Simulation summary

Pu2O2S (plutonium(III) oxysulfide) (#164) | HSE06 | largest spin moment on one atom: 4.932 μB